At the PET-OMat-S (machine-learned potential) level, Au_Pd (site 2 of 3) in AgPd4La2Si3 (P-4m2) (1 of 16 replaced) shows a ΔE_sub of 0.57 eV.
At the r²SCAN level, Re_Cu in Cu3Au-type Cu3Pt (1 of 24 replaced) shows an a of 3.695 angstrom, a mean dopant-site bond length (CN = 12) of 2.621 angstrom and a relative change in mean atomic volume of 0.932 %.
According to HISS, a Pd2Sr3Ge4(110) slab (C2/m) (7.8-Å-thick slab) has a calculated E_gap of 0.00 eV.
According to HSE, a neutral P vacancy in K3BP2 (C2/c) (24-atom cell) has a calculated widest gap in the density of states around EF of 1.847 eV, a calculated HOMO-LUMO gap of 0.448 eV, a net spin magnetisation per cell of 1 μB and a highest spin magnetic moment among all atomic sites of 0.137 μB.
At the r²SCAN level, In_Cu[0] in In2CuLiS4 (I-4) (40 atoms per supercell) shows a mean outward displacement of first-shell atoms from the defect site of 0.524 angstrom and a maximum atomic displacement in the host lattice of 0.531 angstrom.
At the r2SCAN+SOC level, Zn2Hg2MgTe5 (R3m) shows a calculated smallest direct gap of 0.391 eV.
According to HSE, a MnMoNbTa(110) slab (P4mm) (6.6-Å-thick slab) (remark: doubtful: it includes the strain energy of another functional's geometry) has a surface energy σ of 1.93 J m-2.
At the r²SCAN level, an AlGa2P3(010) slab (Cc) (5.8-Å-thick slab) shows an electron affinity χ of 4.92 eV.
At the r²SCAN level, CsClF6 (R-3m) (remark: doubtful) shows a mh* (harmonic average over directions) of 6.359 m0.
According to mTASK, Bi_Se in USiSe (I4/mmm) (x_Bi = 25%) has a density of states within about 0.4 eV of the Fermi energy of 0.952 states/eV per atom, a spin polarisation near the Fermi level of 72.99 %, a net spin magnetisation per cell of 7.575 μB and a highest spin magnetic moment among all atomic sites of 2.168 μB.
According to r²SCAN, Va_Au[0] in Zn6AuNi (P4/mmm) (relative to the pure elements, supercell of 32 atoms) has a defect formation energy of 0.83 eV.
At the EAM (force field) level, CuAg4 (Pmmm) shows a cell volume per atom of 16.1 Å³/atom.
At the r²SCAN level, a neutral P vacancy (next to 2 Mo, 1 P and 2 W) in W2Mo2P5As3 (Cm) (36-atom cell, from the pure elements) shows a defect formation energy of 3.66 eV.
At the HISS level, a Sr2RaS3(11-20) slab (P-3m1) (8.7-Å-thick slab) shows a calculated E_gap of 3.34 eV.
According to DFT-LDA, an ordered CdSe0.5Te0.5(110) slab (I-42d) (8.9-Å-thick slab) has a calculated E_gap of 1.20 eV.
At the TASK level, an ordered Rb0.5Na2.5As(010) slab (Immm) (13.4-Å-thick slab) shows an electron affinity χ of 0.95 eV.